Simulation summary

crystal, space group, system, method, remark, result
cubic WCu63, Fm-3m, -, r2SCAN, -, atomic volume 11.5 A^3/atom
Heusler Ni2NbAl(111) surface, -, no spin, r2SCAN, -, specific surface energy 2.22 J m⁻²
ErNiAl4, Cmcm, -, r2SCAN, -, G 67 GPa; Young's modulus of elasticity 165 GPa
tetragonal Ba2ThS4, I-42d, -, r2SCAN, -, mass per unit volume 5.63 g/cm^3; decomposition energy (negative if stable) 81 meV per atom; energy of cohesion 5.45 eV/atom
Ba2SnTe3, P-3m1, -, r2SCAN+rVV10, -, bulk modulus K 36 GPa
brownmillerite dicalcium aluminate, -, -, r2SCAN, -, atomic volume 11.3 A^3/atom
t-lanthanum vanadate, -, vanadium-on-La antisite, the study of a defect in DD-RSH-CAM (with r2SCAN's lattice and size correction), -, EC − ED (DD-RSH-CAM) 4.31 eV
orthorhombic Pd7Se4, P21212, -, r2SCAN, -, atomic volume 17.6 A^3/atom
CaPd4Au3, Pmma, -, r2SCAN, -, magnetization M 0.00 Bohr magnetons per atom
Ti2Zn2Al, Cmmm, -, r2SCAN, -, mass per unit volume 5.46 g/cm^3; decomposition energy (negative if stable) 21 meV per atom; energy of cohesion 3.51 eV/atom; density of states at the Fermi energy 0.46 per eV per atom
cubic ScMg2Ag, F-43m, -, r2SCAN, -, surface energy γ of the lowest-energy face in its most stable termination 0.92 J m⁻²
CoSc7Br12, R-3, -, r2SCAN+rVV10, -, mass per unit volume 4.23 g/cm^3; decomposition energy (negative if stable) -12 meV per atom; energy of cohesion 4.30 eV/atom
monoclinic zinc arsenate (Zn3(AsO4)2), P21/c, (011) surface, the study of adsorption in HSE06 (starting from r2SCAN's structures), -, ΔE_ads(OH) at the HSE06 level 2.09 eV
CaF, P4/nmm, -, r2SCAN+rVV10, -, bulk modulus K 42 GPa
trigonal Ba6Pt2Zn, P-31m, -, r2SCAN, -, atomic volume 46.9 A^3/atom
tetragonal Fe4Co5(110) surface, I4/mmm, -, RPBE, "on (110), next to Co and Fe", "final-state energy EFS for H2O dissociation (adjacent fragments, RPBE) -0.76 eV"
In7AlAs8, F-43m, -, HSE06+D3, -, theoretical band gap Eg 0.87 eV
orthorhombic WMoC2, Pmm2, -, r2SCAN, -, G 273 GPa; Young's modulus of elasticity 663 GPa
Ag2MgSiS4, I-42m, -, r2SCAN+rVV10, -, G 17 GPa; Young's modulus of elasticity 46 GPa
orthorhombic WNi3(100) surface, Pmmn, -, r2SCAN, -, E_ads of H2O (r2SCAN) -0.87 eV
triclinic Gd3Mo6SbO24, P1, -, r2SCAN, -, atomic volume 14.0 A^3/atom
Sr3Ga4, Immm, -, r2SCAN, -, atomic volume 28.8 A^3/atom
orthorhombic Ta8N13, Pmm2, no spin, r2SCAN, -, atomic volume 13.0 A^3/atom
Al4SnC4, P63mc, -, "the study of doping limits (r2SCAN, against HSE06's band edges)", -, n-type pinning energy below the CBM 1.91 eV; p-type doping limit above the VBM 0.41 eV
tetragonal Pa2Mo(001) surface, I4/mmm, -, r2SCAN, -, specific surface energy 2.10 J m⁻²
trigonal Ni9Pt2Sb, P-3m1, -, r2SCAN, -, G 86 GPa; Young's modulus of elasticity 225 GPa
Ag8Cd15Ga8GeS32, P1, (100) surface, r2SCAN, -, specific surface energy 0.31 J m⁻²
orthorhombic nickel tellurite (NiTeO3), Pnma, -, r2SCAN+U, -, free energy of adsorption ΔG_ads of OH 1.48 eV
monoclinic AgCuIn2Te2Se2, C2, -, r2SCAN+rVV10, -, atomic volume 28.6 A^3/atom
MnFePd5Cd, P4/mmm, "neutral Fe vacancy, Fe-rich", r2SCAN, -, E_f 1.61 eV
orthorhombic LaMg7, Immm, -, r2SCAN+rVV10, -, atomic volume 24.8 A^3/atom
hexagonal NbCrSi, P-62m, -, r2SCAN, -, magnetization M 0.73 Bohr magnetons per atom